{"formula": "La₆AsPSe₄", "sg": "C2/m", "xc": "HSE", "E_form [eV per atom]": -2.12}
{"formula": "Nb₂YK₃O₈", "sg": "P3̄m1", "xc": "r²SCAN", "conduction-band effective mass [mₑ]": 1.04}